CoNbSi [#129] | MACE-MPA-0 (machine-learned potential) | C44 109.8 GPa | Poisson's ratio ν_H in the Hill approximation 0.277 | polycrystalline longitudinal sound velocity 6.777 km/s | shear sound speed (polycrystalline) 3.764 km/s | Debye characteristic temperature from elastic data 522.8 K
PdLaP [#216] | AM05 | C44 0.35 GPa | Poisson's ratio ν_H in the Hill approximation 0.463
VNb₄C₂N₃ [#187] | MACE-MPA-0 (machine-learned potential) | C44 102.5 GPa | Poisson's ratio ν_H in the Hill approximation 0.327 | polycrystalline longitudinal sound velocity 8.506 km/s | shear sound speed (polycrystalline) 4.316 km/s | Debye characteristic temperature from elastic data 651.2 K
NaLuTe2 [R-3m] | PET-OMAD-S+D3(BJ) (machine-learned potential) | C44 22.66 GPa | Poisson's ratio ν_H in the Hill approximation 0.274 | polycrystalline longitudinal sound velocity 3.014 km/s | shear sound speed (polycrystalline) 1.683 km/s | Debye characteristic temperature from elastic data 183.8 K
Au₃V [#221] | HSE | C44 40.53 GPa | largest local magnetic moment (spin contribution) 2.739 μ_B | Poisson's ratio ν_H in the Hill approximation 0.381 | polycrystalline longitudinal sound velocity 3.383 km/s | shear sound speed (polycrystalline) 1.486 km/s | Debye characteristic temperature from elastic data 192.4 K
Al₅CuHf [#123] | PET-OMat-S (machine-learned potential) | C44 47.97 GPa | Poisson's ratio ν_H in the Hill approximation 0.286 | polycrystalline longitudinal sound velocity 5.463 km/s | shear sound speed (polycrystalline) 2.989 km/s | Debye characteristic temperature from elastic data 387.4 K
Ca₄N₂ClI [#166] | PET-OMat-S (machine-learned potential) | C44 29.58 GPa | Poisson's ratio ν_H in the Hill approximation 0.221 | polycrystalline longitudinal sound velocity 5.457 km/s | shear sound speed (polycrystalline) 3.267 km/s | Debye characteristic temperature from elastic data 388.5 K
SnAl₂Pt₉ [#164] | PET-OMat-S (machine-learned potential) | C44 63.08 GPa | Poisson's ratio ν_H in the Hill approximation 0.342 | polycrystalline longitudinal sound velocity 4.174 km/s | shear sound speed (polycrystalline) 2.047 km/s | Debye characteristic temperature from elastic data 273.9 K
Ba2AuN [R-3m] | PET-OMat-S (machine-learned potential) | C44 19.32 GPa | Poisson's ratio ν_H in the Hill approximation 0.301 | polycrystalline longitudinal sound velocity 2.822 km/s | shear sound speed (polycrystalline) 1.505 km/s | Debye characteristic temperature from elastic data 161.9 K
MnSiAl [#131] | HSE (remark: doubtful) | C44 73.42 GPa | Poisson's ratio ν_H in the Hill approximation 0.133 | polycrystalline longitudinal sound velocity 4.365 km/s | shear sound speed (polycrystalline) 2.840 km/s | Debye characteristic temperature from elastic data 367.9 K
Hg₃ZnSe₄ [#121] | PET-MAD-S 1.6+D3(BJ) (machine-learned potential) | C44 23.06 GPa | Poisson's ratio ν_H in the Hill approximation 0.363 | polycrystalline longitudinal sound velocity 3.142 km/s | shear sound speed (polycrystalline) 1.458 km/s | Debye characteristic temperature from elastic data 162.4 K
MoHfB₄ [#191] | PET-OMAD-S (machine-learned potential) | C44 214.7 GPa | Poisson's ratio ν_H in the Hill approximation 0.211 | polycrystalline longitudinal sound velocity 7.238 km/s | shear sound speed (polycrystalline) 4.382 km/s | Debye characteristic temperature from elastic data 690.4 K
BiCaNa [#216] | GGA-PBEsol | C44 15.40 GPa | Poisson's ratio ν_H in the Hill approximation 0.255 | polycrystalline longitudinal sound velocity 3.269 km/s | shear sound speed (polycrystalline) 1.874 km/s | Debye characteristic temperature from elastic data 190.9 K
PbInSb [#186] | WC | C44 28.65 GPa | Poisson's ratio ν_H in the Hill approximation 0.307 | polycrystalline longitudinal sound velocity 2.742 km/s | shear sound speed (polycrystalline) 1.446 km/s | Debye characteristic temperature from elastic data 153.3 K
Zn₃Cd₂S₄Se [#119] | MACE-MPA-0+D3(BJ) (machine-learned potential) | C44 16.98 GPa | Poisson's ratio ν_H in the Hill approximation 0.379 | polycrystalline longitudinal sound velocity 4.384 km/s | shear sound speed (polycrystalline) 1.936 km/s | Debye characteristic temperature from elastic data 231.5 K
ZrNi2Ge [P63/mmc] | MACE-MPA-0 (machine-learned potential) | C44 78.78 GPa | Poisson's ratio ν_H in the Hill approximation 0.292 | polycrystalline longitudinal sound velocity 5.875 km/s | shear sound speed (polycrystalline) 3.183 km/s | Debye characteristic temperature from elastic data 433.6 K
Zr₄S₇Te [#160] | GGA-PBEsol | C44 26.33 GPa | Poisson's ratio ν_H in the Hill approximation 0.238 | polycrystalline longitudinal sound velocity 4.184 km/s | shear sound speed (polycrystalline) 2.454 km/s | Debye characteristic temperature from elastic data 282.5 K
ZnNa₄As₂ [#166] | PET-MAD-S 1.6 (machine-learned potential) | C44 2.42 GPa | Poisson's ratio ν_H in the Hill approximation 0.331 | polycrystalline longitudinal sound velocity 3.578 km/s | shear sound speed (polycrystalline) 1.798 km/s | Debye characteristic temperature from elastic data 201.6 K
In₄NPSbAs [#82] | PET-OMat-S (machine-learned potential) | C44 39.57 GPa | highest Γ-point phonon frequency of the simulation cell 447.7 cm⁻¹ | mixing energy relative to In₄NPAs₂ and In₄NPSb₂ in the I4̄ structure -0.664 meV/atom | Poisson's ratio ν_H in the Hill approximation 0.289 | empirical-model Hv 4.269 GPa | polycrystalline longitudinal sound velocity 4.132 km/s
ZnY₃Mg₂ [#164] | PET-OMAD-S (machine-learned potential) | C44 20.43 GPa | Poisson's ratio ν_H in the Hill approximation 0.280 | polycrystalline longitudinal sound velocity 4.274 km/s | shear sound speed (polycrystalline) 2.361 km/s | Debye characteristic temperature from elastic data 268.6 K
Bi₂BeK₂Cs₂ [#166] | PET-MAD-S 1.6 (machine-learned potential) | C44 1.91 GPa | Poisson's ratio ν_H in the Hill approximation 0.362
NbRuCuAl [F-43m] | LDA | C44 83.36 GPa | Poisson's ratio ν_H in the Hill approximation 0.404 | polycrystalline longitudinal sound velocity 5.667 km/s | shear sound speed (polycrystalline) 2.276 km/s | Debye characteristic temperature from elastic data 319.3 K
Au2CdI4 [P-42m] | PET-OMat-S (machine-learned potential) | C44 7.68 GPa | Poisson's ratio ν_H in the Hill approximation 0.335 | polycrystalline longitudinal sound velocity 1.889 km/s | shear sound speed (polycrystalline) 0.940 km/s | Debye characteristic temperature from elastic data 92.68 K
CuZrGeSi [#129] | SevenNet-l3i5 (machine-learned potential) | C44 59.79 GPa | Poisson's ratio ν_H in the Hill approximation 0.316 | polycrystalline longitudinal sound velocity 5.380 km/s | shear sound speed (polycrystalline) 2.791 km/s | Debye characteristic temperature from elastic data 368.0 K
VWTa₂P₄ [#187] | SevenNet-l3i5 (machine-learned potential) | C44 143.4 GPa | Poisson's ratio ν_H in the Hill approximation 0.297 | polycrystalline longitudinal sound velocity 6.087 km/s | shear sound speed (polycrystalline) 3.268 km/s | Debye characteristic temperature from elastic data 438.2 K
LaCsTe₂ [#160] | MACE-MPA-0+D3(BJ) (machine-learned potential) | C44 14.47 GPa | Poisson's ratio ν_H in the Hill approximation 0.270 | polycrystalline longitudinal sound velocity 2.988 km/s | shear sound speed (polycrystalline) 1.678 km/s | Debye characteristic temperature from elastic data 159.1 K
CaSrNBr [#164] | PET-OMat-S (machine-learned potential) | C44 28.02 GPa | Poisson's ratio ν_H in the Hill approximation 0.236 | polycrystalline longitudinal sound velocity 4.715 km/s | shear sound speed (polycrystalline) 2.771 km/s | Debye characteristic temperature from elastic data 322.1 K
CoAg2Cu [P4/mmm] | SevenNet-0 (machine-learned potential) | C44 29.24 GPa | Poisson's ratio ν_H in the Hill approximation 0.378 | polycrystalline longitudinal sound velocity 3.757 km/s | shear sound speed (polycrystalline) 1.665 km/s | Debye characteristic temperature from elastic data 228.2 K
Au₂CaSe₂ [#164] | MACE-MPA-0 (machine-learned potential) | C44 3.75 GPa | Poisson's ratio ν_H in the Hill approximation 0.383
Au₄SrP₂ [#166] | PET-OMat-S (machine-learned potential) | C44 10.44 GPa | Poisson's ratio ν_H in the Hill approximation 0.413 | polycrystalline longitudinal sound velocity 2.967 km/s | shear sound speed (polycrystalline) 1.145 km/s | Debye characteristic temperature from elastic data 141.7 K
InTa₃ [#123] | PET-MAD-S 1.6 (machine-learned potential) | C44 76.18 GPa | Poisson's ratio ν_H in the Hill approximation 0.313 | polycrystalline longitudinal sound velocity 3.921 km/s | shear sound speed (polycrystalline) 2.046 km/s | Debye characteristic temperature from elastic data 256.9 K
GaCaBa [#129] | PET-OMAD-S (machine-learned potential) | C44 15.19 GPa | Poisson's ratio ν_H in the Hill approximation 0.221 | polycrystalline longitudinal sound velocity 3.140 km/s | shear sound speed (polycrystalline) 1.879 km/s | Debye characteristic temperature from elastic data 190.9 K